Computed values

According to LDA, AgH₄WNS₄ (space group I4̄, No. 82) has an energy of formation of -0.5 eV per atom.
According to HSE, Mg2PbH6 (space group P-31m) has an energy of formation of 0.0 eV per atom.
At the GGA-PBEsol level, Cr₅Co (space group Cmmm, No. 65) (remark: doubtful) shows an energy of formation of 0.1 eV per atom.
According to vdW-DF-C09, ordered SnS₀.₂₅Se₀.₂₅Te₀.₅ (space group P4/mmm, No. 123) (remark: doubtful: it includes the strain energy of another functional's geometry) has an energy of formation of -0.4 eV per atom.
According to revTPSS, Ti₄AuAsP₂ (space group P6̄m2, No. 187) (remark: doubtful: it includes the strain energy of another functional's geometry) has an energy of formation of -0.9 eV per atom.
At the PET-MAD-S 1.6 (machine-learned potential) level, Ir₇Al (space group Fm3̄m, No. 225) shows an energy of formation of -0.2 eV per atom.
According to LDA, Zr₂MoC₂ (space group P6̄m2, No. 187) (remark: doubtful: it includes the strain energy of another functional's geometry) has an energy of formation of -0.5 eV per atom.
At the r²SCAN level, Zn₃Sn₃Se₅Te (space group C2/m, No. 12) shows an energy of formation of -0.4 eV per atom.
At the GGA-PBEsol level, Cs₂K₂HfSe₄ (space group C222, No. 21) shows an energy of formation of -1.2 eV per atom.
According to PET-MAD-S 1.6 (machine-learned potential), ordered In₀.₆Al₀.₄Sb (space group C2/m, No. 12) has an energy of formation of 0.0 eV per atom.
At the r²SCAN level, SrIn₄As₂ (space group C2/m, No. 12) shows an energy of formation of -0.4 eV per atom.
According to r²SCAN, HfMnCoRh (space group F4̄3m, No. 216) has an energy of formation of -0.6 eV per atom.
At the LDA level, ordered In₀.₇₅Ga₀.₂₅P₀.₇₅Sb₀.₂₅ (space group Amm2, No. 38) shows an energy of formation of -0.2 eV per atom.
According to GGA-PBEsol, In₂Ge₂O₅ (space group P3̄m1, No. 164) (remark: doubtful: it includes the strain energy of another functional's geometry) has an energy of formation of -1.1 eV per atom.
At the GGA-PBEsol level, Mg₃CdZn₂S₆ (space group Cm, No. 8) shows an energy of formation of -1.1 eV per atom.
According to LDA, CoWAs₂ (space group P6₃/mmc, No. 194) has an energy of formation of -0.2 eV per atom.